First-principles data

In₃P₂As [P3m1], 17% unlike-species pairs, P3m1 ordering
functional: r2SCAN+rVV10
computed energy band gap: 0.77 eV

Ga₃Al₄As₇ [R3m], 43% unlike-species pairs, R3m ordering
functional: LDA
computed energy band gap: 0.69 eV

ZnPt₃O₆ [Cmmm], uniaxial [100] strain of +1.5%
functional: HSE06@PBE
computed energy band gap: 1.16 eV

carborundum [Cm]
functional: HSE06@PBE
computed energy band gap: 3.04 eV
measured: SiC (phase not stated): band gap = 3.0 eV (indirect, at low temperature)

Pb₅S₄Se [R3̄m]
functional: GGA-PBE
computed energy band gap: 0.48 eV

hexagonal indium(III) nitride
functional: SCAN
remark: doubtful: so small a gap may close between the k-points
computed energy band gap: 0.02 eV
measured: band gap = 0.7 eV (wurtzite, 298 K, approximate)

LuRbSeTe [Pmm2], at the lattice parameters of CsLuSeTe
functional: HSE06@PBE
computed energy band gap: 2.12 eV

magnesium diiodide [R3̄m]
functional: GW (G0W0 from PBE)
computed energy band gap: 4.87 eV

CuPt-ordered AlGaAs₂ [R3m], pressurized to 1.5 GPa
functional: HSE06@PBE
computed energy band gap: 1.53 eV

LiK₃O₂ [Pn3̄m], pressurized to 12 GPa
functional: HSE06
computed energy band gap: 3.63 eV

BiAuSe₂ [P3m1], pressurized to 2 GPa
functional: GGA-PBEsol
computed energy band gap: 0.00 eV

rhombohedral SbI3 [R-3], +2% biaxial strain in the (0001) plane
functional: PBE+D3(BJ)
computed energy band gap: 1.95 eV
measured: unstrained SbI3 (R-3): band gap = 2.3 eV